W(110) (bare) against a-Si3N4 terminated by NH2 at 4.3 per nm² and NH at 4.3 per nm², initial uptake of MoCl5 after the inhibitor aniline (100 Pa; a layer with a one-molecule gap in each cell wherever it stays), precursor partial pressure 10 Pa | transition-state theory on optB88-vdW//r2SCAN+rVV10 (no better than guessing on published processes) (remark: r2SCAN+rVV10 missed its lab check on sticking probabilities; first steps on ideal surfaces, not a film's selectivity; one patch of a glass that a learned potential made; the slab has a lower form; this approach missed its lab check on selectivity; uptake on Si3N4 may be too high; uptake on W(110) may be too high) | base-10 logarithm of the uptake rate on W(110) relative to Si3N4 at 250 °C: 0.0 | base-10 logarithm of the uptake rate on W(110) relative to Si3N4 at 400 °C: 0.0 | base-10 logarithm of the uptake rate on W(110) relative to Si3N4 at 550 °C: 0.4